GFN1-xTB (tight binding) gives hexagonal ordered Sn0.5Ge0.5 (space group P6_3/mmc, No. 194) (remark: doubtful: it relaxed to a cell whose proportions differ from the given one's by over 8%) a ΔE relative to P2/c of -29.21 meV atom⁻¹.